ZrNi2In3 (P6/mmm)
functional: DFT (PBEsol)
bulk modulus: 118 GPa

TiTaMo2O6 (R3)
functional: DFT (PBEsol)
density of states within about 0.2 eV of the Fermi level: 0.698 states/eV per atom